Crystal  Space group  Case  Functional  Remark  Result
the aqueous cleavage of the Si-N bond of Si(NH2)3-NHCH3 (a cluster model of SiCN) by HF2⁻  -  3 further explicit waters, etchant at 1 mol/L, associative path  r2SCAN-D4/SMD//B3LYP-D4  this method missed its lab check; ωB97M-V's Si-N barriers are far below those from measured etch rates  Gibbs free energy barrier at 25 °C (largest rise from the reactants or any preceding minimum) 23.3 kJ/mol; per-bond log10 TST rate (rate in s⁻¹) for 1 M etchant at T = 25 °C 8.7
SiH4 on the fully Si–OH terminated Si(111) surface  -  coverage 0.87 per nm², intact  CCSD(T)-corrected RPA+rSE//r2SCAN+rVV10  not checked against measurements; an idealized termination  adsorption energy, defined as E(adsorbate/surface) − E(surface) − E(free adsorbate) -0.19 eV
Al  Fm-3m  free-standing 0.45 nm diameter [100] nanowire, 4 atoms per repeat  r2SCAN meta-GGA  -  fraction of bulk bonds broken in the ideal cut (bond cutoff 3.38 Å) 58 %; undercoordinated atom fraction (as cut, before relaxation) 100 %
bare anatase TiO2(001)  -  etch step *Ti + *OH + HF(g) → *Ti-F + H2O(g) (HF turning OH into H2O; once the site has reacted with 1 HF), 1.28 nm² cell  RPBE//r2SCAN+rVV10  not checked against measurements; a barrierless path may exist; a better way to the gas may need less; a higher saddle may lie on the way; no saddle was found  activation barrier from the start of the path 1.14 eV
4H-carborundum  -  H interstitial paired with Cl replacing C, 4H polytype, charge +2, Cs symmetry  HSE06 at r2SCAN's lattice  the structure may be metastable in r2SCAN  d(H–Si) at the defect 1.472 Å
InGaZnO4 in the amorphous phase  -  Zn atom (bonded to 3 O and 1 H; to 4 O without the defect; 1.85 Å from the defect) at an O vacancy holding one H (charge +1; as H on metal; the missing O was bonded to 2 Ga and 1 Zn; nearest metals Ga at 1.8 Å, Zn at 2.0 Å, Ga at 2.8 Å, Zn at 3.2 Å and In at 3.3 Å)  LAK on r2SCAN geometries  such values missed their lab check; a learned potential made the glass  nuclear quadrupole coupling constant C_Q of ⁶⁷Zn -31.4 MHz
gas-phase ligand exchange Ru(Me-amd)2(CO)2 + SiH2Cl2 → Ru(Me-amd)Cl(CO)2 + SiH2ClN(C(CH3)(NCH3))(CH3)  -  Me-amd: N,N'-dimethylacetamidinate  ωB97X-D3(BJ) (ωB97X-V for some structures)  -  reaction entropy change ΔS at 298 K and a pressure of 1 bar 17.8 J/(mol K); ZPE contribution to the enthalpy of reaction 1.0 kJ/mol
β-trisilicon tetranitride  -  C replacing N paired with Al replacing Si, charge +1, spin 1/2, on the N site with 3 Si at a mean 1.73 Å, about C1 symmetry, nucleus: Al with 3 N at 1.78 to 1.79 Å and 1 C at 2.26 Å, part of the defect, 2.26 Å from the atom with the most spin  HSE06 hybrid DFT  the isotropic part lacks core polarization  isotropic hyperfine parameter a for ²⁷Al 8.78 MHz; ²⁷Al anisotropic hyperfine constant b (A∥ = a + 2b) 9.96 MHz
two-atom system of uncharged Mo and Pb in free space  -  lowest electronic state found, head-on collision, by centre-of-mass energy  scalar-relativistic PBE0  not checked against measurements; lacks spin-orbit coupling, which matters here  distance of closest approach r0 at E = 1 eV 2.150 Å; distance of closest approach r0 at E = 3 eV 2.022 Å; distance of closest approach r0 at E = 10 eV 1.809 Å; distance of closest approach r0 at E = 30 eV 1.566 Å; distance of closest approach r0 at E = 100 eV 1.260 Å
product complex of the gas-phase abstraction Ni(acac)2 + OH → Ni(CH3C(O)CHC(CH2)O)(acac) + H2O  -  quartet; acac: acetylacetonate  ωB97X-D3(BJ)  -  Ni–O bond length (additional bond between the reactants) 2.20 Å; Mayer bond order (MBO) of the additional Ni–O bond linking the reactants 0.32; sum of Hirshfeld atomic charges Σq over the fragment from reactant 1 0.06 e; total spin population on the atoms of the first reactant 2.97
H2 adsorbed on Ru(0001) precovered with 0.6 cymene per nm²  -  1.59 nm² cell, cymene: p-cymene  optB88-vdW//rev-vdW-DF2  the same calculation in rev-vdW-DF2 missed its lab check on clean surfaces  energy of adsorption (negative = exothermic) -0.40 eV
NH3/Ge(110):H, with each top-layer Ge bonded to a single H  -  coverage 0.74 per nm², intact  r2SCAN+rVV10  -  Bader charge on the adsorbate (net, positive for electron loss) 0.01 e; adsorbate-induced shift of the vacuum level -0.36 eV
an adatom of Sn on free-standing monolayer SnO  -  -  r2SCAN+rVV10 with spin–orbit coupling  such values missed their lab check  acceptor level (-/0) above Ev 2.51 eV; acceptor level (-/0) below Ec 0.90 eV; position of the 0/-1 defect transition level relative to E_vac -3.35 eV; double acceptor level (2-/-) above Ev 3.42 eV; double acceptor level (2-/-) below Ec -0.01 eV; position of the -1/-2 defect transition level relative to E_vac -2.44 eV
methylated amorphous SiO2 (a model of SiOCH), with 2.8 Si-CH3 and 1.4 OH per nm²  -  reaction PhSH → SPh* + H* (by S-H scission, opening one of the surface's Si-O bonds; PhSH = benzenethiol), 1.45 nm² cell, gas at 10 Pa  transition-state theory on optB88-vdW//r2SCAN+rVV10  r2SCAN+rVV10 missed its lab check on sticking probabilities; one patch of a glass that a learned potential made; the saddle may be that of another motion; the slab may have a lower form; with estimated vibrations  log10 k_fwd (k_fwd in s⁻¹, adsorbed reactant) at 250 °C -9.9
CH3CCH* → CH3CC* + H* step on the Si-terminated IrSi(011) slab (axes b < a < c)  -  -  rev-vdW-DF2  not checked against measurements  energy of reaction with all species adsorbed separately 0.47 eV
wurtzite Al0.75Sc0.25N with O on 6.25% of the anion sites and compensating vacancies on 2.08% of the cation sites  -  (0001) film at -1% biaxial strain, one quasi-random Al35Sc12N45O3 cell  r2SCAN+rVV10  not checked against measurements  low-frequency dielectric constant for E ⊥ c, clamped cell 8.74; ε∥(0) for E ∥ c at fixed strain 11.14
the reaction SiI2CH3* → CH3* + SiI2* on Si-terminated ZrSi2(021) (axes c < a < b)  -  -  harmonic transition-state theory on r2SCAN+rVV10//rev-vdW-DF2  the same calculation in rev-vdW-DF2 missed its lab check on barriers; only an estimate, as no saddle converged  log10 of the forward rate coefficient in s⁻¹ at 200 °C -4.2; log10 of the forward rate coefficient in s⁻¹ at 300 °C -1.2; log10 of the forward rate coefficient in s⁻¹ at 400 °C 0.8; log10 of the reverse rate coefficient in s⁻¹ per surface site at 300 °C, for unit coverages of the reacting species -4.3
the reaction SiI* + H* → HI* + Si* on Ni/Si-terminated NiSi(010) (axes b < a < c)  -  -  optB88-vdW//rev-vdW-DF2  not checked against measurements  energy of reaction with all species adsorbed separately 1.50 eV
N_O in amorphous In-Ga-Zn-O (In:Ga:Zn = 2:3:1)  -  charge +1, as N bonded to an O, with O bonded to Ga at 2.11 Å, Ga at 2.17 Å, In at 2.32 Å, and N bonded to Ga at 1.92 Å, Ga at 1.93 Å, Ga at 2.14 Å  r2SCAN meta-GGA  a learned potential made the glass  r(O–N) 1.556 Å; maximum harmonic wavenumber ν̃_max of the defect atoms, host held fixed 762 cm⁻¹; q_Bader of that O -0.90 e; q_Bader of that N -1.01 e
TiN(001)/monoclinic ZrO2(010)/TiN(001) capacitor with excess oxygen (5.5 atoms/nm²)  -  O atom (bonded to 1 H at 0.97 Å, 1 Ti at 2.06 Å and 1 Zr at 2.12 Å; bonded to the added H; 1.9 Å into the monoclinic ZrO2(010) from the electrode's outer plane) at interstitial H (2.0 Å into the monoclinic ZrO2(010) from the electrode's outer plane) in a stack  r2SCAN ΔSCF  atoms' shifts narrowly missed their lab check; one small model of the interface; the shift's zero is unsure by a few tenths of an eV  ΔEB(O 1s) with respect to the mean EB 3 to 5.5 Å from the metal in monoclinic ZrO2(010) without the defect 1.21 eV
Cl on O's site in amorphous In-Ga oxide (In:Ga = 2:1)  -  charge +1, as a chloride ion, with Cl bonded to In at 2.46 Å, In at 2.57 Å, Ga at 2.68 Å  r2SCAN meta-GGA  a learned potential made the glass  maximum harmonic wavenumber ν̃_max of the defect atoms, host held fixed 302 cm⁻¹; q_Bader of that Cl -0.66 e
W(110) (clean surface)  -  reaction C4H12NSi* + H2O → C4H13NOSi + H* at a full inhibitor layer of bis(dimethylamino)dimethylsilane (bound by SiMe2(NMe2)2 → SiC4H12N* + C2H6N*; 1.3 per nm²), 1.48 nm² cell, gas at 10 Pa  transition-state theory on optB88-vdW//r2SCAN+rVV10  r2SCAN+rVV10 missed its lab check on layers' densities and losses; the loss may only thin the layer  lg(r_net / s⁻¹) per site, competing pathways excluded, T = 150 °C -2.4; lg(r_net / s⁻¹) per site, competing pathways excluded, T = 250 °C 1.1; lg(r_net / s⁻¹) per site, competing pathways excluded, T = 350 °C 1.1; lg(r_net / s⁻¹) per site, competing pathways excluded, T = 450 °C 1.1
Ti2CS  P63/mmc  r2SCAN structure  HSE06 + Boltzmann transport with a constant mean free path  the same calculation in r2SCAN missed its lab check  295 K Hall concentration (unsigned, from the mean Hall coefficient) 0.351 ×10²² cm⁻³; Hall mobility at 295 K divided by the mean free path in nm 5.95 cm²/(V s)
gaseous AsCl2(NEt2)  -  name: dichloro(diethylamino)arsine  B2GP-PLYP-D3(BJ)//ωB97X-D3(BJ)  not checked against measurements; the ion is at best metastable  adiabatic ionization potential 8.22 eV